Computed values

| Formula | Symmetry | System | Method | Remark | Result |
|---|---|---|---|---|---|
| the reaction Co(CH2CHCH2)(CO)* → Co(CO)* + CH2CHCH2* on Si-terminated CoSi2(111) | - | - | rev-vdW-DF2 | this method missed its lab check | activation energy (E_a) relative to the adsorbed reactant state 0.63 eV |
| RP Ca₃Hf₂O₇ | - | (001) film at -2% biaxial strain, space group Cmc21, the ideal Ruddlesden-Popper cell's axes a ≤ b, single domain at 0 K and fixed strain | DFT-LDA | not checked against measurements | average total (electronic + ionic) dielectric constant 23.7; zero-frequency dielectric constant for E ⊥ film plane 26.3; zero-frequency relative permittivity along a 22.4; static permittivity ε_b 22.4; static dielectric tensor component ε_cc 26.3 |
| (110) face of silicon in which every outermost atom carries one hydrogen atom | - | reaction Si-H* + PH2(tBu) → Si-PH(tBu)* + H2 (PH2(tBu) = (tert-butyl)phosphine), 1.25 nm² cell, gas at 10 Pa | transition-state theory on rev-vdW-DF2//r2SCAN+rVV10 | this method missed its lab check on sticking probabilities; with estimated vibrations | log₁₀ of the net reaction rate per surface site (s⁻¹) at 150 °C, side reactions ignored -18.3; log₁₀ of the net reaction rate per surface site (s⁻¹) at 250 °C, side reactions ignored -14.8; log₁₀ of the net reaction rate per surface site (s⁻¹) at 350 °C, side reactions ignored -12.3; log₁₀ of the net reaction rate per surface site (s⁻¹) at 450 °C, side reactions ignored -10.5 |
| otherwise H-terminated 4H-SiC(0001̄) with bilayer steps | - | reaction Cl* + H* → HCl(g) (recombinative desorption) at two neighbouring atoms of a step's edge (Si-Cl and Si-H), 2.62 nm² cell | HSE06-D3(BJ)//r2SCAN+rVV10 | not checked against measurements | E_rxn to fully separated products 4.32 eV |
| cubic indium oxide | - | fluorine interstitial, charge 0, spin 1/2, about C1 symmetry, nucleus: In with 6 O at 2.10 to 2.23 Å, 2.11 Å from the atom with the most spin | DD-PBE0 on HSE06 geometries | the isotropic part lacks core polarization | isotropic part of the ¹¹⁵In hyperfine interaction -115 MHz; anisotropic ¹¹⁵In hyperfine interaction constant b (A∥ = a + 2b) -1.15 MHz |
| C₂H₆* → 2 CH₃* on Al-terminated Al₃Ta(110) | - | - | harmonic transition-state theory on rev-vdW-DF2 | this method missed its lab check on barriers | log10(k_1/s⁻¹), forward step, T = 200 °C -14.6; log10(k_1/s⁻¹), forward step, T = 300 °C -10.0; log10(k_1/s⁻¹), forward step, T = 400 °C -6.8; log10 of the backward rate constant in site⁻¹ s⁻¹ at 300 °C and unit coverages -9.8; log10 of the reaction probability per incident gas molecule at 300 °C -22.2 |
| titanium nitride | Fm3̄m | silver atom occupying a titanium lattice site | RPBE on r2SCAN geometries | not checked against measurements | defect formation energy of dissolved Ag, chemical potentials fixed by bulk Ag and bulk Ti 6.42 eV |
| monoclinic (P21/c) Hf0.5Zr0.5O2 with Ge on 6.25% of the cation sites | - | clamped to the polar phase's (111) plane at 0% biaxial strain, in its own lowest orientation, one quasi-random Hf15Zr15Ge2O64 cell | GGA-PBEsol | not checked against measurements; the monoclinic phase is strongly distorted | mean static dielectric constant at fixed strain 26.7; out-of-plane static dielectric constant at constant strain, long axis about 55° and twofold axis about 55° off the film normal, the normal lying in its acute angle 22.8; mean electronic dielectric constant 5.11; lowest principal static dielectric constant at constant strain 17.5; intermediate principal static dielectric constant at constant strain 24.8; maximum principal static dielectric constant, strain-clamped 37.7 |
| AlCl₃ adsorbed on amorphous SiO₂ (F: 4.1 nm⁻²) | - | coverage 0.69 per nm², intact | HSE06-D3//r2SCAN+rVV10 | not checked against measurements; one small patch, and a learned potential made the glass; the surface is metastable, as it has a lower form | E(adsorbate/surface) − E(surface) − ½E(Al₂Cl₆) -0.19 eV |
| gas-phase dissociative ionization e⁻ + FeMe2 → FeMe + CH3⁺ + 2 e⁻ | - | - | B2GP-PLYP-D3(BJ)//ωB97X-D3(BJ) | not checked against measurements; spin-contaminated | thermochemical threshold at 0 K 12.56 eV |
| reactant complex of the gas-phase reaction Hf(N(CH3)2)4 + Si(NH2)4 → Hf(NHSi(NH2)3)(N(CH3)2)3 + HN(CH3)2 | - | singlet; second reactant: a molecular model of an amino group; surface modeled: silicon nitride | ωB97M-V//ωB97X-D3(BJ) | not checked against measurements | enthalpy at 298 K with respect to the infinitely separated reactants -79.3 kJ/mol |
| formation of the BiCl⁺/O⁻ ion pair in electron collisions with free BiOCl molecules | - | - | PBE0-D3(BJ)//ωB97X-D3(BJ) | not checked against measurements | thermochemical threshold at 0 K 10.09 eV |
| wurtzite GaN | P63mc | interstitial W, in its lowest form at each charge | HSE | not checked against measurements | charge-state +4 relaxation volume, Fermi level pinned to the valence band edge 22.8 Å³; defect relaxation volume in charge state +4 at E_F = E_CBM 47.2 Å³; sensitivity of the defect formation energy to biaxial tensile strain in the (001) plane, charge state +4, electron chemical potential at the VBM -572 meV/%; lowest slope of formation energy vs. tensile strain among defect orientations, uniaxial stress along [100], charge +4, Fermi level at the valence band maximum -205 meV/%; max. dE_f/dε over orientations (uniaxial stress ∥ [100], tensile ε > 0, q = +4, E_F = E_VBM) -189 meV/% |
| melt-quenched amorphous InGaZnO₄ (quench rate 270 K/ps) | - | O atom (bonded to 2 In and 1 Zn; 3.87 Å from the defect) at an O vacancy (charge 0; the missing O was bonded to 1 In, 1 Ga and 2 Zn; nearest metals Ga at 1.7 Å, In at 1.8 Å, Zn at 2.5 Å, Zn at 2.6 Å and Ga at 3.4 Å) | HSE06 on r2SCAN geometries | such values missed their lab check; a learned potential made the glass | ¹⁷O quadrupolar coupling constant C_Q 5.93 MHz |
| tantalum nitride | P6̄m2 | silver diffusion via vacancies, on N's site, paired with a vacancy of N | r²SCAN | - | Bader charge of Ag in the lowest-energy configuration -0.74 e; local magnetic moment on Ag in the most stable configuration 0.0 Bohr magnetons; defect relaxation volume in the ground state 15.9 Å³; shortest Ag-Ta distance in the lowest-energy state 2.39 angstrom; shortest Ag-N distance in the lowest-energy state 2.68 angstrom |
| H atom transfer from adsorbed SiHN(CH₃)₂ to the Si-terminated Mo₅Si₃(110) surface, leaving SiN(CH₃)₂* | - | - | optB88-vdW//rev-vdW-DF2 | not checked against measurements | energy change of the surface reaction, each species adsorbed on its own -0.38 eV |